First-principles data

PBEsol run on Ga4Al2PSb5 in R3 finished: formation energy per atom = -0.12 eV/atom
r²SCAN+SOC run on Ca3Pt4Ga2 in C2/m (remark: doubtful: it includes the strain energy of another functional's geometry) finished: formation energy per atom = -0.93 eV/atom
optPBE-vdW run on Ta4RhCo in P4/mcc (remark: doubtful: it includes the strain energy of another functional's geometry) finished: formation energy per atom = -0.26 eV/atom
LDA run on potassium tetrabromoplatinate in P4/mmm (remark: doubtful: it includes the strain energy of another functional's geometry) finished: formation energy per atom = -1.36 eV/atom [experimental value: formation enthalpy -915 kJ/mol (298 K)]
PBEsol run on Pt12CoNi2 in I4/m finished: formation energy per atom = -0.03 eV/atom
HSE06 run on CaMgLa2 in P4mm (remark: doubtful: it includes the strain energy of another functional's geometry) finished: formation energy per atom = -0.03 eV/atom
PBEsol run on CsHgFCl2 in P21/m finished: formation energy per atom = -1.51 eV/atom
HSE06 run on NaLiCuAs in Ama2 (remark: doubtful: it includes the strain energy of another functional's geometry) finished: formation energy per atom = -0.49 eV/atom